Relaxed structures from a DFT study of Si on C's site at the C core of the basal 30° Shockley partial in SiC (P63mc)

They can include metastable forms and reference structures, such as a clean host or a free molecule. Learned potentials proposed many of the starting structures, and made any amorphous part.

The defect in the dipole's cell (C447Si449, charge -2), relaxed in r2SCAN:
896
Lattice="19.1785 -20.1684 -0.681 18.2296 20.1684 0.7312 0 0 12.3107" pbc="T T T"
C 10.255 -0.517 0.003
Si 20.823 -2.199 0.132
C 15.445 -0.333 0.073
Si 11.902 0.26 0.082
C 17.259 -17.957 0.194
Si 20.821 -17.329 0.2
C 20.902 -5.354 0.241
Si 19.109 -4.729 0.227
C 19.063 -2.835 0.157
C 24.436 -2.801 0.184
Si 15.507 -2.221 0.183
Si 26.21 -2.138 0.196
C 15.546 -15.436 0.287
C 20.875 -15.438 0.253
Si 19.106 -14.807 0.262
C 19.135 -12.912 0.292
C 24.497 -12.923 0.316
Si 15.583 -12.29 0.325
Si 20.921 -12.288 0.294
C 15.594 -10.41 0.325
C 20.931 -10.396 0.304
Si 17.37 -9.773 0.302
Si 22.713 -9.761 0.326
C 17.368 -7.883 0.283
C 22.708 -7.86 0.318
Si 15.587 -7.264 0.296
Si 20.92 -7.244 0.284
C 15.575 -5.383 0.267
Si 13.791 -4.764 0.304
Si 24.475 -4.697 0.278
C 13.769 -2.877 0.259
C 13.803 -12.907 0.365
C 10.257 -10.397 0.429
C 26.287 -10.401 0.386
Si 12.037 -9.779 0.375
C 12.036 -7.904 0.355
Si 10.25 -7.298 0.419
Si 26.286 -7.212 0.393
C 10.248 -5.443 0.426
C 26.282 -5.299 0.359
Si 10.272 -2.337 0.389
Si 28.07 -9.77 0.452
C 28.067 -7.855 0.477
Si 8.484 -4.782 0.505
Si 29.895 -4.7 0.544
C 31.672 -5.351 0.597
C 8.49 -2.905 0.555
C 29.938 -2.802 0.604
C 3.206 -2.845 0.669
Si 4.987 -2.215 0.659
Si 31.751 -2.193 0.691
Si 8.665 0.225 0.715
C 5.008 -0.323 0.764
C 31.875 -0.298 0.838
Si 3.287 0.316 0.785
Si 35.411 0.321 0.842
Si 30.14 0.343 0.911
C 3.402 2.209 0.88
Si 7.042 2.781 0.949
C 8.835 2.115 1.008
C 30.199 2.241 1.026
Si 33.733 2.845 0.963
C 7.083 4.688 1.001
Si 5.299 5.338 0.969
Si 7.111 7.859 1.044
Si 28.479 2.971 1.142
Si 10.697 5.293 1.124
Si 32.013 5.373 1.07
C 10.69 7.215 1.124
C 12.505 4.694 1.249
C 28.489 4.825 1.163
Si 26.709 5.42 1.241
C 26.707 7.294 1.232
Si 12.473 7.851 1.205
Si 28.486 7.903 1.174
C 12.464 9.756 1.216
Si 24.926 10.399 1.231
C 24.926 12.275 1.229
Si 12.472 12.922 1.248
C 25.002 2.252 1.315
Si 12.534 2.792 1.339
C 23.184 4.752 1.321
Si 16.077 5.348 1.325
Si 21.405 5.373 1.341
C 16.054 7.247 1.282
C 21.385 7.265 1.309
Si 17.828 7.876 1.303
Si 23.153 7.897 1.285
C 17.818 9.766 1.292
C 23.149 9.775 1.267
Si 14.248 10.389 1.261
Si 19.597 10.4 1.293
C 14.252 12.291 1.282
C 19.602 12.292 1.302
Si 17.827 12.915 1.31
Si 23.159 12.911 1.273
C 17.849 14.804 1.342
C 23.17 14.79 1.305
Si 16.079 15.438 1.341
Si 21.408 15.433 1.341
Si 25.078 0.352 1.436
C 14.362 2.192 1.409
C 19.716 2.216 1.426
Si 17.924 2.835 1.424
Si 23.227 2.865 1.371
C 17.87 4.727 1.356
C 16.125 17.333 1.403
Si 17.916 17.964 1.422
C 23.351 -0.298 1.525
Si 19.816 0.32 1.535
C 17.986 19.859 1.502
C 18.074 -0.321 1.576
Si 14.505 0.291 1.58
C 19.917 -17.958 1.725
Si 18.158 -17.328 1.742
C 16.404 -2.847 1.729
C 21.738 -2.824 1.693
Si 18.155 -2.21 1.684
Si 23.505 -2.182 1.688
C 12.78 -0.356 1.652
C 18.207 -15.439 1.796
Si 16.441 -14.806 1.826
Si 21.787 -14.813 1.801
C 21.814 -12.913 1.83
Si 18.248 -12.29 1.836
C 18.259 -10.403 1.841
Si 20.038 -9.767 1.839
C 14.703 -7.892 1.844
C 20.033 -7.872 1.824
Si 18.249 -7.252 1.816
C 18.231 -5.366 1.778
C 23.586 -5.335 1.819
Si 16.443 -4.738 1.79
Si 21.786 -4.718 1.774
C 27.208 -2.722 1.816
Si 12.851 -2.244 1.79
C 16.467 -12.914 1.856
Si 12.922 -12.276 1.915
Si 23.605 -12.295 1.853
C 12.929 -10.402 1.907
C 23.609 -10.395 1.87
Si 14.705 -9.775 1.866
Si 25.394 -9.761 1.915
C 25.389 -7.847 1.921
Si 12.922 -7.275 1.881
Si 23.599 -7.23 1.861
C 12.917 -5.407 1.861
Si 11.139 -4.787 1.936
Si 27.192 -4.655 1.904
C 11.129 -2.928 1.929
Si 9.364 -9.774 1.978
C 9.362 -7.904 1.968
Si 7.59 -7.27 2.027
Si 28.966 -7.225 2.034
C 7.596 -5.4 2.052
C 28.976 -5.318 2.051
Si 5.838 -4.744 2.11
Si 7.645 -2.235 2.135
Si 29.051 -2.161 2.144
Si 32.58 -4.723 2.161
C 5.858 -2.859 2.168
C 32.627 -2.826 2.229
Si 2.344 -2.207 2.224
C 7.687 -0.355 2.227
Si 34.426 -2.202 2.269
C 2.398 -0.312 2.308
Si 0.653 0.319 2.325
Si 5.965 0.291 2.291
Si 27.636 0.55 2.347
C 34.51 -0.307 2.368
Si 32.756 0.329 2.403
Si 4.334 2.824 2.437
C 29.273 -0.295 2.455
C 6.101 2.184 2.453
C 32.838 2.218 2.497
C 4.383 4.719 2.491
Si 9.795 2.707 2.623
Si 31.088 2.86 2.567
C 9.794 4.646 2.627
C 31.121 4.748 2.615
Si 8.004 5.301 2.564
C 8.006 7.222 2.587
C 27.62 2.368 2.705
Si 29.368 5.418 2.695
C 29.375 7.292 2.704
Si 9.793 7.845 2.654
C 9.786 9.756 2.68
Si 11.568 10.391 2.745
Si 25.853 2.918 2.824
C 25.827 4.79 2.798
Si 13.393 5.326 2.797
Si 24.054 5.397 2.844
C 13.376 7.234 2.759
C 18.723 7.256 2.849
C 24.043 7.281 2.821
Si 15.154 7.865 2.809
Si 20.494 7.885 2.846
Si 25.817 7.904 2.778
C 15.144 9.76 2.806
C 20.486 9.771 2.83
C 25.815 9.774 2.761
Si 16.925 10.394 2.829
Si 22.263 10.405 2.811
C 11.569 12.301 2.772
C 16.931 12.291 2.844
C 22.267 12.291 2.815
Si 15.152 12.914 2.831
Si 20.496 12.917 2.842
C 11.638 2.16 2.869
C 22.364 2.23 2.928
Si 15.24 2.819 2.945
Si 20.583 2.848 2.95
C 15.194 4.715 2.864
C 20.531 4.737 2.891
Si 18.747 5.361 2.887
C 15.176 14.807 2.864
C 20.514 14.802 2.875
Si 18.748 15.437 2.891
C 26.058 -0.248 2.99
Si 22.454 0.335 3.044
C 17.047 2.207 2.972
C 18.787 17.33 2.95
C 15.414 -0.332 3.139
C 20.714 -0.312 3.09
Si 17.154 0.309 3.093
C 19.062 -2.836 3.234
Si 20.821 -2.2 3.21
Si 11.796 0.252 3.155
C 17.259 -17.957 3.271
Si 20.829 -17.333 3.276
C 20.88 -15.441 3.329
Si 19.109 -14.809 3.339
C 15.567 -5.378 3.343
C 20.902 -5.354 3.319
Si 19.109 -4.729 3.305
C 13.748 -2.864 3.333
C 24.453 -2.788 3.26
Si 15.491 -2.22 3.257
Si 26.238 -2.118 3.28
C 10.215 -0.482 3.339
C 15.547 -15.436 3.363
C 13.804 -12.907 3.442
C 19.137 -12.913 3.369
C 24.497 -12.924 3.394
Si 15.582 -12.288 3.402
Si 20.923 -12.29 3.37
C 15.592 -10.406 3.401
C 20.931 -10.398 3.381
Si 17.368 -9.771 3.379
Si 22.714 -9.764 3.402
C 12.034 -7.896 3.432
C 17.364 -7.881 3.36
C 22.707 -7.862 3.395
Si 15.582 -7.259 3.374
Si 20.92 -7.244 3.361
C 26.285 -5.3 3.434
Si 13.781 -4.75 3.381
Si 24.482 -4.69 3.355
C 10.257 -10.395 3.506
C 26.287 -10.403 3.463
Si 12.036 -9.773 3.452
Si 28.07 -9.77 3.529
Si 10.254 -7.275 3.49
Si 26.286 -7.212 3.469
C 10.253 -5.411 3.494
Si 10.242 -2.254 3.485
C 28.067 -7.855 3.554
Si 8.485 -4.767 3.585
Si 29.893 -4.701 3.626
C 8.481 -2.905 3.642
C 31.671 -5.351 3.676
C 3.215 -2.842 3.745
C 29.934 -2.804 3.694
Si 5.003 -2.215 3.732
Si 31.745 -2.188 3.775
C 5.06 -0.323 3.82
Si 8.669 0.233 3.798
C 31.855 -0.295 3.934
Si 3.318 0.312 3.852
Si 35.412 0.321 3.918
Si 30.099 0.351 4.006
C 3.414 2.204 3.955
Si 7.048 2.785 4.027
Si 33.733 2.845 4.04
Si 5.301 5.337 4.046
C 8.825 2.131 4.09
C 30.202 2.239 4.11
C 7.081 4.691 4.079
Si 32.014 5.374 4.147
Si 7.111 7.857 4.12
Si 28.473 2.927 4.229
C 28.484 4.801 4.245
Si 10.697 5.288 4.2
C 10.69 7.213 4.202
C 12.505 4.692 4.327
Si 26.711 5.415 4.319
C 26.709 7.292 4.31
Si 12.472 7.851 4.281
Si 28.486 7.906 4.251
C 12.464 9.756 4.293
C 23.15 9.776 4.344
Si 14.248 10.389 4.339
Si 24.927 10.403 4.307
C 24.928 12.282 4.303
Si 12.472 12.921 4.326
Si 23.16 12.915 4.349
C 25.002 2.261 4.389
Si 12.53 2.784 4.414
Si 23.228 2.866 4.445
C 17.87 4.727 4.433
C 23.184 4.753 4.398
Si 16.077 5.347 4.401
Si 21.406 5.374 4.418
C 16.055 7.247 4.359
C 21.385 7.265 4.386
Si 17.828 7.876 4.381
Si 23.154 7.898 4.362
C 17.818 9.766 4.37
Si 19.597 10.4 4.371
C 14.252 12.291 4.36
C 19.602 12.292 4.38
Si 17.827 12.915 4.388
C 17.849 14.804 4.42
C 23.174 14.794 4.381
Si 16.08 15.437 4.418
Si 21.412 15.435 4.418
Si 25.117 0.369 4.497
C 14.361 2.193 4.489
C 19.715 2.216 4.503
Si 17.922 2.835 4.499
C 16.126 17.332 4.479
Si 17.916 17.964 4.498
C 18.067 -0.322 4.646
C 23.371 -0.289 4.586
Si 19.81 0.319 4.609
C 17.985 19.859 4.579
C 12.768 -0.349 4.731
Si 14.487 0.291 4.66
C 19.919 -17.959 4.8
Si 18.159 -17.329 4.818
Si 21.787 -4.717 4.85
C 16.398 -2.847 4.802
C 21.742 -2.821 4.767
Si 18.151 -2.21 4.758
Si 23.51 -2.174 4.76
C 18.208 -15.44 4.872
Si 16.441 -14.806 4.902
Si 21.787 -14.813 4.878
C 16.467 -12.914 4.932
C 21.814 -12.913 4.908
Si 18.249 -12.29 4.912
Si 23.604 -12.294 4.93
C 18.259 -10.402 4.917
C 23.609 -10.394 4.947
Si 14.704 -9.773 4.943
Si 20.038 -9.767 4.916
C 14.701 -7.889 4.922
C 20.032 -7.872 4.901
Si 18.248 -7.252 4.892
Si 23.599 -7.23 4.937
C 12.912 -5.4 4.939
C 18.229 -5.366 4.855
C 23.587 -5.335 4.893
Si 16.441 -4.738 4.865
C 27.199 -2.732 4.897
Si 12.835 -2.23 4.872
Si 12.923 -12.275 4.99
C 12.928 -10.401 4.983
Si 25.394 -9.761 4.992
C 9.363 -7.899 5.038
C 25.389 -7.846 4.998
Si 12.92 -7.269 4.958
Si 11.133 -4.768 5.018
Si 27.19 -4.659 4.982
C 11.112 -2.913 5.024
Si 9.365 -9.771 5.052
Si 7.591 -7.268 5.103
Si 28.965 -7.227 5.112
C 7.597 -5.4 5.13
C 28.973 -5.322 5.13
Si 5.84 -4.743 5.189
Si 32.582 -4.725 5.237
Si 7.647 -2.23 5.215
Si 29.022 -2.149 5.223
C 5.859 -2.858 5.251
C 32.633 -2.829 5.304
Si 2.348 -2.207 5.298
Si 34.429 -2.202 5.345
C 7.696 -0.348 5.324
C 2.408 -0.312 5.374
C 34.518 -0.307 5.443
Si 0.658 0.318 5.397
Si 5.978 0.292 5.373
C 29.16 -0.264 5.516
Si 32.768 0.33 5.473
C 6.1 2.187 5.531
Si 4.335 2.824 5.513
C 32.842 2.219 5.574
Si 31.092 2.862 5.641
C 4.383 4.72 5.569
Si 8.002 5.304 5.641
Si 9.786 2.714 5.698
C 9.792 4.65 5.707
C 31.123 4.749 5.692
C 8.006 7.224 5.665
Si 9.792 7.846 5.731
C 27.591 2.372 5.778
Si 29.369 5.42 5.763
C 13.378 7.238 5.834
C 29.376 7.293 5.778
C 9.786 9.757 5.757
C 25.816 9.775 5.836
Si 11.569 10.391 5.823
C 11.63 2.16 5.949
Si 25.838 2.929 5.899
C 15.196 4.717 5.941
C 25.822 4.797 5.877
Si 13.395 5.333 5.869
Si 24.051 5.401 5.922
C 18.723 7.256 5.926
C 24.042 7.283 5.898
Si 15.154 7.866 5.886
Si 20.494 7.885 5.923
Si 25.817 7.905 5.854
C 15.145 9.761 5.884
C 20.486 9.771 5.908
Si 16.925 10.394 5.907
Si 22.263 10.405 5.888
C 11.569 12.301 5.85
C 16.931 12.291 5.921
C 22.267 12.292 5.891
Si 15.153 12.914 5.909
Si 20.496 12.918 5.919
C 15.177 14.806 5.941
C 25.951 -0.286 6.046
C 17.051 2.207 6.048
C 22.367 2.23 6.005
Si 15.244 2.82 6.018
Si 20.584 2.847 6.026
C 20.532 4.736 5.968
Si 18.747 5.36 5.964
C 20.515 14.803 5.951
Si 18.749 15.437 5.968
C 18.789 17.331 6.026
Si 22.464 0.335 6.112
Si 27.591 0.554 6.142
C 15.431 -0.334 6.206
C 20.72 -0.312 6.162
Si 11.787 0.252 6.243
Si 17.162 0.309 6.165
C 17.26 -17.957 6.349
C 19.062 -2.835 6.309
C 24.436 -2.801 6.339
Si 15.494 -2.221 6.332
Si 20.823 -2.2 6.285
Si 20.825 -17.331 6.352
C 15.546 -15.436 6.441
C 20.877 -15.439 6.406
Si 19.107 -14.808 6.416
C 19.136 -12.913 6.446
Si 20.922 -12.288 6.447
C 17.365 -7.881 6.437
Si 20.92 -7.244 6.438
C 15.569 -5.38 6.42
C 20.902 -5.354 6.395
Si 19.109 -4.729 6.381
Si 24.475 -4.697 6.433
C 13.751 -2.868 6.408
Si 26.21 -2.138 6.352
C 13.803 -12.907 6.519
C 24.495 -12.92 6.472
Si 15.582 -12.289 6.479
C 15.593 -10.407 6.477
C 20.931 -10.397 6.457
C 26.286 -10.4 6.54
Si 12.036 -9.775 6.528
Si 17.369 -9.772 6.456
Si 22.713 -9.761 6.478
C 12.035 -7.899 6.508
C 22.708 -7.86 6.472
Si 15.583 -7.261 6.451
Si 26.286 -7.212 6.547
C 26.282 -5.299 6.514
Si 13.784 -4.754 6.455
C 10.257 -10.396 6.582
Si 28.07 -9.769 6.607
C 28.067 -7.855 6.633
Si 10.252 -7.284 6.564
C 10.25 -5.425 6.568
Si 10.246 -2.259 6.608
Si 8.485 -4.773 6.664
Si 29.895 -4.7 6.699
C 8.482 -2.905 6.728
C 10.251 -0.476 6.724
C 31.672 -5.351 6.752
C 3.212 -2.844 6.823
C 29.938 -2.802 6.759
Si 4.997 -2.216 6.808
Si 31.751 -2.193 6.846
C 5.043 -0.323 6.889
Si 8.659 0.245 6.894
Si 3.308 0.314 6.924
C 31.875 -0.298 6.993
Si 35.412 0.321 6.996
C 3.409 2.207 7.03
Si 30.139 0.343 7.066
Si 7.037 2.794 7.104
Si 33.733 2.845 7.118
Si 5.297 5.342 7.124
C 8.813 2.141 7.17
C 30.199 2.241 7.181
C 7.077 4.697 7.158
Si 32.014 5.373 7.225
Si 7.11 7.86 7.197
Si 28.478 2.971 7.297
C 28.489 4.825 7.318
Si 10.697 5.295 7.275
C 10.69 7.217 7.279
Si 28.487 7.904 7.328
C 12.508 4.706 7.398
Si 26.709 5.42 7.396
C 16.054 7.248 7.437
C 26.707 7.295 7.387
Si 12.473 7.851 7.359
Si 23.153 7.898 7.44
C 12.465 9.756 7.371
C 17.818 9.766 7.448
C 23.149 9.775 7.422
Si 14.248 10.389 7.416
Si 19.597 10.4 7.448
Si 24.926 10.4 7.382
C 14.253 12.292 7.438
C 24.927 12.276 7.377
Si 12.472 12.922 7.404
Si 23.16 12.913 7.426
C 25.002 2.252 7.47
Si 12.542 2.808 7.474
Si 23.227 2.865 7.525
C 17.87 4.727 7.51
C 23.184 4.752 7.476
Si 16.077 5.348 7.478
Si 21.405 5.373 7.496
C 21.385 7.265 7.464
Si 17.828 7.876 7.458
C 19.602 12.293 7.457
Si 17.828 12.916 7.465
C 17.85 14.805 7.497
C 23.172 14.793 7.457
Si 16.08 15.438 7.496
Si 21.411 15.434 7.494
Si 25.077 0.352 7.591
C 14.368 2.193 7.564
C 19.717 2.216 7.58
Si 17.924 2.835 7.576
C 16.126 17.333 7.557
Si 17.917 17.964 7.575
C 18.073 -0.321 7.722
C 23.35 -0.298 7.68
Si 14.533 0.291 7.725
Si 19.815 0.32 7.685
C 17.988 19.859 7.655
C 21.737 -2.823 7.847
Si 18.154 -2.21 7.834
Si 23.505 -2.182 7.842
C 12.828 -0.367 7.785
C 19.918 -17.957 7.878
Si 18.159 -17.329 7.896
C 18.208 -15.439 7.95
C 18.231 -5.367 7.932
Si 16.444 -4.739 7.942
Si 21.785 -4.718 7.928
C 16.403 -2.848 7.877
Si 16.441 -14.806 7.979
Si 21.781 -14.81 7.955
C 16.467 -12.915 8.009
C 21.811 -12.91 7.985
Si 18.248 -12.29 7.99
Si 23.6 -12.288 8.007
C 18.26 -10.403 7.994
C 23.607 -10.391 8.024
Si 14.706 -9.778 8.021
Si 20.038 -9.767 7.993
C 14.707 -7.897 8
C 20.033 -7.872 7.979
Si 12.927 -7.285 8.035
Si 18.249 -7.253 7.969
Si 23.599 -7.23 8.016
C 12.926 -5.421 8.016
C 23.585 -5.334 7.974
C 27.208 -2.722 7.971
Si 12.857 -2.248 7.952
Si 12.922 -12.277 8.068
C 12.929 -10.404 8.06
Si 9.364 -9.776 8.129
Si 25.393 -9.759 8.07
C 9.362 -7.906 8.114
C 25.389 -7.846 8.076
Si 11.148 -4.822 8.087
Si 27.192 -4.656 8.059
C 11.143 -2.975 8.092
Si 7.588 -7.281 8.176
Si 28.966 -7.225 8.189
C 7.589 -5.417 8.2
C 28.976 -5.318 8.207
Si 5.835 -4.748 8.265
Si 32.58 -4.723 8.316
C 5.851 -2.861 8.33
Si 7.636 -2.245 8.294
Si 29.051 -2.161 8.299
C 32.628 -2.826 8.384
Si 2.345 -2.207 8.375
Si 34.427 -2.202 8.423
C 7.646 -0.349 8.382
Si 5.929 0.298 8.443
C 2.405 -0.311 8.451
C 34.511 -0.307 8.523
Si 0.657 0.319 8.474
Si 27.636 0.55 8.503
C 29.273 -0.295 8.611
Si 32.756 0.329 8.558
C 6.085 2.196 8.608
Si 4.321 2.831 8.59
C 4.376 4.727 8.647
C 32.839 2.218 8.652
Si 31.089 2.86 8.722
Si 7.996 5.314 8.718
C 8.005 7.23 8.742
Si 9.774 2.727 8.768
C 9.791 4.657 8.785
C 31.121 4.748 8.77
Si 29.368 5.417 8.849
Si 9.793 7.848 8.809
C 9.787 9.758 8.835
C 27.62 2.368 8.86
Si 13.395 5.329 8.949
C 13.377 7.236 8.914
C 29.375 7.292 8.858
Si 25.817 7.904 8.933
C 25.814 9.774 8.914
Si 11.569 10.392 8.901
C 11.569 12.301 8.928
C 11.655 2.203 9.007
Si 25.853 2.918 8.98
C 15.196 4.716 9.019
C 20.531 4.736 9.046
C 25.827 4.79 8.953
Si 18.747 5.361 9.042
Si 24.054 5.397 8.999
C 18.723 7.256 9.004
C 24.043 7.281 8.976
Si 15.154 7.865 8.964
Si 20.494 7.885 9.001
C 15.145 9.761 8.961
C 20.486 9.771 8.985
Si 16.925 10.394 8.984
Si 22.263 10.404 8.966
C 16.931 12.292 8.999
C 22.267 12.291 8.968
Si 15.152 12.915 8.987
Si 20.496 12.917 8.996
C 15.176 14.807 9.019
C 20.514 14.802 9.028
Si 18.749 15.437 9.046
C 26.058 -0.248 9.145
C 17.055 2.207 9.127
C 22.364 2.23 9.083
Si 15.247 2.821 9.097
Si 20.583 2.847 9.105
C 18.788 17.33 9.104
C 20.712 -0.312 9.243
Si 17.174 0.31 9.246
Si 22.453 0.335 9.199
C 15.445 -0.334 9.289
Si 11.958 0.334 9.262
C 17.26 -17.957 9.426
Si 20.822 -17.33 9.431
C 19.061 -2.835 9.388
C 24.452 -2.788 9.416
Si 15.506 -2.223 9.409
Si 20.82 -2.199 9.364
Si 26.238 -2.118 9.435
C 15.547 -15.436 9.518
C 20.876 -15.437 9.485
Si 19.106 -14.807 9.494
C 19.135 -12.912 9.525
C 24.488 -12.909 9.549
Si 20.921 -12.287 9.526
C 20.93 -10.396 9.536
Si 17.37 -9.774 9.534
C 17.368 -7.883 9.515
Si 15.588 -7.266 9.529
Si 20.92 -7.244 9.516
C 15.576 -5.384 9.498
C 20.901 -5.354 9.474
Si 13.791 -4.769 9.534
Si 19.108 -4.729 9.459
Si 24.481 -4.69 9.51
C 13.767 -2.881 9.483
C 13.804 -12.908 9.597
Si 15.583 -12.291 9.557
C 15.595 -10.411 9.555
C 26.286 -10.4 9.619
Si 12.037 -9.781 9.606
Si 22.713 -9.762 9.557
C 12.037 -7.907 9.586
C 22.707 -7.861 9.551
Si 10.252 -7.3 9.643
Si 26.286 -7.212 9.624
C 26.284 -5.299 9.59
C 10.256 -10.397 9.66
Si 28.07 -9.769 9.684
C 28.067 -7.854 9.71
C 10.25 -5.442 9.651
Si 8.462 -4.817 9.741
Si 10.261 -2.518 9.672
C 31.671 -5.351 9.831
Si 29.893 -4.701 9.782
C 8.451 -2.96 9.798
C 29.934 -2.804 9.849
C 3.207 -2.844 9.902
Si 4.989 -2.217 9.888
Si 31.746 -2.188 9.931
C 5.033 -0.321 9.978
Si 3.298 0.315 10.007
Si 8.335 0.368 9.983
C 31.855 -0.294 10.089
Si 35.414 0.321 10.072
C 3.404 2.209 10.111
Si 30.1 0.351 10.161
C 8.754 2.218 10.242
Si 6.996 2.845 10.186
Si 33.733 2.845 10.195
C 7.055 4.731 10.235
Si 5.282 5.36 10.202
C 30.202 2.239 10.265
Si 32.015 5.373 10.302
Si 7.108 7.861 10.276
Si 10.251 -0.452 10.381
Si 28.473 2.927 10.384
C 28.484 4.801 10.4
Si 10.698 5.294 10.354
C 10.69 7.216 10.358
Si 12.473 7.852 10.438
Si 28.486 7.904 10.405
C 12.465 9.756 10.449
C 25.001 2.261 10.544
C 12.508 4.699 10.485
Si 26.711 5.414 10.474
C 16.054 7.248 10.515
C 21.384 7.265 10.542
C 26.708 7.291 10.465
Si 17.828 7.876 10.536
Si 23.153 7.897 10.517
C 17.818 9.766 10.525
C 23.149 9.775 10.499
Si 14.248 10.389 10.494
Si 19.597 10.4 10.526
Si 24.926 10.399 10.462
C 14.253 12.292 10.516
C 19.603 12.292 10.535
C 24.928 12.276 10.458
Si 12.472 12.922 10.482
Si 17.828 12.915 10.543
Si 23.16 12.911 10.504
C 23.171 14.79 10.536
C 14.374 2.19 10.644
Si 12.547 2.798 10.566
Si 23.227 2.866 10.601
C 17.87 4.727 10.589
C 23.184 4.753 10.553
Si 16.078 5.348 10.557
Si 21.405 5.373 10.573
C 17.85 14.804 10.575
Si 16.08 15.437 10.573
Si 21.409 15.433 10.573
C 16.126 17.333 10.634
C 23.37 -0.289 10.741
Si 25.116 0.369 10.652
C 19.717 2.216 10.659
Si 17.925 2.836 10.656
Si 17.916 17.964 10.653
C 17.988 19.859 10.731
C 18.073 -0.321 10.807
Si 14.555 0.289 10.817
Si 19.814 0.32 10.767
C 21.74 -2.82 10.923
Si 18.156 -2.21 10.915
Si 23.509 -2.174 10.915
C 12.865 -0.37 10.898
C 19.916 -17.957 10.957
Si 18.157 -17.328 10.975
C 18.207 -15.439 11.029
Si 21.78 -14.808 11.035
Si 18.25 -7.253 11.048
C 18.232 -5.367 11.011
C 23.586 -5.335 11.048
Si 16.445 -4.74 11.022
Si 21.787 -4.717 11.005
C 16.405 -2.848 10.959
Si 12.881 -2.271 11.026
Si 16.44 -14.806 11.058
C 16.467 -12.915 11.089
C 21.81 -12.909 11.064
Si 12.923 -12.277 11.146
Si 18.248 -12.29 11.069
Si 23.601 -12.289 11.088
C 12.93 -10.405 11.139
C 18.259 -10.403 11.073
C 23.607 -10.392 11.105
Si 14.709 -9.782 11.099
Si 20.038 -9.767 11.072
Si 25.393 -9.76 11.148
C 14.713 -7.904 11.078
C 20.033 -7.872 11.057
Si 12.934 -7.297 11.113
Si 23.599 -7.23 11.093
C 12.941 -5.44 11.094
Si 27.19 -4.659 11.137
C 27.199 -2.732 11.052
Si 9.364 -9.778 11.209
C 9.362 -7.908 11.197
C 25.389 -7.846 11.153
Si 11.162 -4.865 11.188
C 11.18 -3.046 11.201
Si 7.588 -7.282 11.263
Si 28.965 -7.227 11.267
C 7.588 -5.418 11.293
C 28.973 -5.322 11.285
Si 5.831 -4.751 11.346
Si 32.582 -4.724 11.393
C 5.843 -2.866 11.408
Si 7.616 -2.242 11.367
Si 29.022 -2.149 11.378
C 32.633 -2.829 11.459
Si 2.342 -2.207 11.455
Si 34.43 -2.202 11.5
C 2.4 -0.311 11.534
C 7.574 -0.347 11.532
C 34.519 -0.307 11.598
Si 0.653 0.319 11.554
Si 5.892 0.304 11.562
Si 32.769 0.33 11.627
C 29.16 -0.264 11.671
C 6.077 2.199 11.691
C 32.843 2.22 11.729
Si 4.316 2.836 11.673
C 4.374 4.729 11.725
Si 31.093 2.862 11.796
C 31.123 4.749 11.847
Si 7.996 5.312 11.796
C 8.005 7.228 11.821
C 27.591 2.372 11.933
Si 9.78 2.733 11.85
C 9.791 4.656 11.861
Si 29.369 5.42 11.919
C 29.376 7.293 11.933
Si 9.793 7.848 11.887
C 9.786 9.758 11.913
C 25.822 4.796 12.032
Si 13.395 5.33 12.031
C 13.377 7.236 11.993
Si 15.154 7.865 12.042
Si 25.816 7.903 12.01
C 15.145 9.761 12.039
C 25.814 9.773 11.993
Si 11.569 10.391 11.978
Si 22.263 10.404 12.044
C 11.569 12.301 12.005
C 22.267 12.29 12.047
C 11.641 2.155 12.097
Si 25.838 2.928 12.054
C 15.196 4.716 12.098
C 20.532 4.736 12.125
Si 18.747 5.36 12.12
Si 24.051 5.4 12.077
C 18.723 7.256 12.082
C 24.041 7.282 12.054
Si 20.494 7.885 12.079
C 20.486 9.771 12.063
Si 16.926 10.394 12.062
C 16.931 12.291 12.077
Si 15.153 12.914 12.064
Si 20.496 12.917 12.075
C 15.177 14.806 12.096
C 20.513 14.801 12.107
Si 18.748 15.437 12.124
C 25.951 -0.286 12.201
C 17.053 2.208 12.207
C 22.367 2.23 12.161
Si 15.247 2.821 12.178
Si 20.584 2.847 12.183
C 18.786 17.33 12.182
C 20.721 -0.311 12.321
Si 17.172 0.31 12.333
Si 22.465 0.335 12.269
Si 27.591 0.554 12.297
